Fe3Co3LiGe4 in R3m, No. 160
functional: PET-OMat-S (machine-learned potential)
bulk modulus: 138 GPa